{"compound": "ZB InP", "system": "In-site Pd, total magnetic moment 2 μB for q = +1 and 3 μB for q = 0", "method": "HISS", "remark": "the same atoms are lower as another defect; the spin is unsure; such values missed their lab check", "classical (Franck-Condon) emission energy for radiative electron capture at charge +1 [eV]": 1.48, "vertical optical transition energy for hole ionization at q = +1 [eV]": 0.25}
{"compound": "β-Ga2O3", "space_group": "C2/m", "system": "Li on Ga's site next to interstitial H, on the Ga site with 4 O neighbours at a mean 1.84 Å, net spin 1 μB at charge 0 and 0 μB at charge -1", "method": "DD-r2SCAN", "remark": "the host also self-traps holes; such values missed their lab check", "vertical emission energy for radiative capture of a hole by the defect in charge state -1 [eV]": 0.84, "vertical optical transition energy for hole ionization at q = 0 [eV]": 3.59}
{"compound": "ferroelectric orthorhombic HfO2", "system": "O self-interstitial, net magnetization 0 μB (q = +2), 1 μB (q = +1), metastable geometry for q = +1", "method": "HSE", "remark": "a lower electronic state was found; one charge is never the lowest (negative U); such energies were too low in their lab check", "classical (Franck-Condon) emission energy for radiative electron capture at charge +2 [eV]": 0.57, "vertical optical transition energy for hole ionization at q = +2 [eV]": 5.52}
{"compound": "rhombohedral perovskite AlLaO3", "system": "Al-site vanadium, total magnetic moment 0 μB for q = +2 and 1 μB for q = +1", "method": "r²SCAN", "remark": "such energies were too low in their lab check", "classical (Franck-Condon) emission energy for radiative electron capture at charge +2 [eV]": 2.16, "vertical photoionization energy for electron emission from charge state +1 [eV]": 3.81, "vertical emission energy for radiative capture of a hole by the defect in charge state +1 [eV]": 0.58, "vertical optical transition energy for hole ionization at q = +2 [eV]": 2.23}
{"compound": "4H-SiC", "system": "Ge–Si defect pair (Ge_{Si}–Si_{C}), hk configuration, Si(h) and C(k) sites, total magnetic moment 1 μ_B for q = +1 and 0 μ_B for q = 0", "method": "HISS", "remark": "the same atoms are lower as another defect; such values missed their lab check", "classical (Franck-Condon) emission energy for radiative electron capture at charge +1 [eV]": 2.80, "vertical photoionization energy for electron emission from charge state 0 [eV]": 3.60, "vertical emission energy for radiative capture of a hole by the defect in charge state 0 [eV]": 0.08, "vertical optical transition energy for hole ionization at q = +1 [eV]": 0.88}
{"compound": "α-quartz SiO2", "space_group": "P3221", "system": "Al on Si's site next to Zr on Si's site, net spin 1 μB at charge 0 and 0 μB at charge -1", "method": "r²SCAN", "remark": "the pair isn't bound at some charges; such energies were too low in their lab check", "classical (Franck-Condon) emission energy for radiative electron capture at charge 0 [eV]": 4.45, "vertical optical transition energy for hole ionization at q = 0 [eV]": 2.16}
{"compound": "hexagonal La2O3", "space_group": "P-3m1", "system": "La-site Cu, total magnetic moment 1 μB for q = -1 and 0 μB for q = -2", "method": "r²SCAN", "remark": "it has rearranged away from the named sites; such energies were too low in their lab check", "classical (Franck-Condon) emission energy for radiative electron capture at charge -1 [eV]": 0.56, "vertical photoionization energy for electron emission from charge state -2 [eV]": 3.82}
{"compound": "monoclinic ZrO2", "system": "O-site C, O site type: 3 × Zr at mean 2.09 Å, spin polarization 2 μB at q = +2 and 1 μB at q = +1, metastable minimum used for q = +2", "method": "HSE", "remark": "one charge is never the lowest (negative U); such energies were too low in their lab check", "classical (Franck-Condon) emission energy for radiative electron capture at charge +2 [eV]": 1.57, "vertical photoionization energy for electron emission from charge state +1 [eV]": 3.54}
{"compound": "wurtzite AlN", "system": "Al-site Cr, total magnetic moment 1 μB for q = +2 and 2 μB for q = +1", "method": "HSE", "remark": "such energies were too low in their lab check", "classical (Franck-Condon) emission energy for radiative electron capture at charge +2 [eV]": 4.70, "vertical optical transition energy for hole ionization at q = +2 [eV]": 0.89}
{"compound": "ZrHfO4", "space_group": "Pc", "system": "Hf-site Ge, total magnetic moment 1 μB for q = +1 and 0 μB for q = 0", "method": "DD-r2SCAN", "remark": "such values missed their lab check", "classical (Franck-Condon) emission energy for radiative electron capture at charge +1 [eV]": 3.73}
{"compound": "alpha-Al2O3", "system": "W in an interstitial position, total magnetic moment 1 μB for q = +1 and 0 μB for q = 0", "method": "DD-r2SCAN", "remark": "such values missed their lab check", "classical (Franck-Condon) emission energy for radiative electron capture at charge +1 [eV]": 1.55, "vertical photoionization energy for electron emission from charge state 0 [eV]": 3.83, "vertical emission energy for radiative capture of a hole by the defect in charge state 0 [eV]": 6.32, "vertical optical transition energy for hole ionization at q = +1 [eV]": 8.60}
{"compound": "cubic diamond (C)", "system": "substitutional Ti, total magnetic moment 0 μB for q = 0 and 1 μB for q = -1", "method": "HISS", "remark": "such values missed their lab check", "classical (Franck-Condon) emission energy for radiative electron capture at charge 0 [eV]": 0.79, "vertical photoionization energy for electron emission from charge state -1 [eV]": 1.67, "vertical emission energy for radiative capture of a hole by the defect in charge state -1 [eV]": 4.35, "vertical optical transition energy for hole ionization at q = 0 [eV]": 5.23}